Simulation summary

Compound, Space group, Case, Method, Result
LaCuO3 (lanthanum copper oxide), #40, "(010) face, 6.3 Å thick layer", hybrid DFT (HSE06), mean distance to the nearest neighbour 1.939 Å; distance between the film's outermost nuclei 4.195 Å; shortest distance between two atoms 1.788 Å
Ti-Co-Al compound TiCo5Al4, #123, "(101) face, 5.6 Å thick layer", DFT (PBEsol), mean distance to the nearest neighbour 2.376 Å; distance between the film's outermost nuclei 5.114 Å; shortest distance between two atoms 2.309 Å
lithium metaplumbate (Li2PbO3), #15, "(010) face, 13.9 Å thick layer", hybrid DFT (HSE06), mean distance to the nearest neighbour 2.026 Å; distance between the film's outermost nuclei 12.38 Å; shortest distance between two atoms 1.864 Å
CsSnS3 (cesium tin sulfide), #2, "(110) face, 14.4 Å thick layer", hybrid DFT (HSE06), mean distance to the nearest neighbour 2.566 Å; distance between the film's outermost nuclei 13.65 Å; shortest distance between two atoms 2.087 Å
Cr3N2 (chromium nitride), -, "(0001) film, approximately 7 Å thick, with O on the outermost N sites", DFT (PBEsol), mean distance to the nearest neighbour 1.872 Å; height between the outermost atoms 6.655 Å; distance from a replaced site to the nearest atom of the rest of the film 1.839 Å
Ba-Sr compound Ba2Sr7, #164, "(10-10) face, 11.6 Å thick layer", DFT (r2SCAN), mean distance to the nearest neighbour 4.116 Å; distance between the film's outermost nuclei 9.677 Å; shortest distance between two atoms 4.069 Å
As2 Cs2 In2 S1, -, "(110) film, thickness t ≈ 12 Å (ordered-cell indices), K substitution at the outermost Cs sites", DFT (PBEsol), mean distance to the nearest neighbour 2.764 Å; height between the outermost atoms 11.17 Å; distance from a replaced site to the nearest atom of the rest of the film 3.098 Å
Ta-Fe compound Ta5Fe, #123, "(110) face, 6.7 Å thick layer", DFT (PBEsol), mean distance to the nearest neighbour 2.658 Å; distance between the film's outermost nuclei 4.569 Å; shortest distance between two atoms 2.449 Å
(100)-oriented Cd1 Ge2 O5 surface, #2, 9.7 Å thick layer, hybrid DFT (HSE06), mean distance to the nearest neighbour 1.791 Å; distance between the film's outermost nuclei 9.393 Å; shortest distance between two atoms 1.693 Å
TaCrAlC (tantalum chromium aluminum carbide), #187, "(11-20) face, 6.0 Å thick layer", DFT (r2SCAN), mean distance to the nearest neighbour 2.187 Å; distance between the film's outermost nuclei 4.530 Å; shortest distance between two atoms 1.953 Å
SrAl2Te4 (strontium aluminum telluride), -, "(100) film, thickness t ≈ 12 Å (ordered-cell indices), S substitution at the outermost Te sites", DFT (PBEsol), mean distance to the nearest neighbour 2.609 Å; height between the outermost atoms 10.39 Å; distance from a replaced site to the nearest atom of the rest of the film 2.277 Å
Ca-Co-Sn compound CaCo2Sn2, #139, "(101) face, 11.7 Å thick layer", DFT (r2SCAN), mean distance to the nearest neighbour 2.540 Å; distance between the film's outermost nuclei 11.27 Å; shortest distance between two atoms 2.389 Å
In2AlAs3 (indium aluminum arsenide), #36, "(110) face, 4.1 Å thick layer", hybrid DFT (HSE06), mean distance to the nearest neighbour 2.468 Å; distance between the film's outermost nuclei 3.350 Å; shortest distance between two atoms 2.405 Å
BaZnTiSe4 (barium zinc titanium selenide), #125, "(101) face, 9.6 Å thick layer", hybrid DFT (HSE06), mean distance to the nearest neighbour 2.497 Å; distance between the film's outermost nuclei 9.372 Å; shortest distance between two atoms 2.327 Å
Ir-Ni-Cu-Al compound Ir2NiCu2Al5, #38, "(010) face, 6.3 Å thick layer", DFT (r2SCAN), mean distance to the nearest neighbour 2.498 Å; distance between the film's outermost nuclei 4.445 Å; shortest distance between two atoms 2.422 Å
(010)-oriented Cu1 Ge1 P3 Si1 surface, #8, 3.7 Å thick layer, DFT (r2SCAN), mean distance to the nearest neighbour 2.211 Å; distance between the film's outermost nuclei 2.753 Å; shortest distance between two atoms 2.176 Å